Al₃Nb (I4/mmm), D0₂₂, (010)[100] shear, other stress components relaxed | r2SCAN meta-GGA | shortest Nb-Al distance (among the unstrained crystal's neighbours, at the highest stress) 2.51 Å | longest Nb-Al distance (among the unstrained crystal's neighbours, at the highest stress) 3.18 Å | shortest Al-Al distance (among the unstrained crystal's neighbours, at the highest stress) 2.51 Å | longest Al-Al distance (among the unstrained crystal's neighbours, at the highest stress) 3.18 Å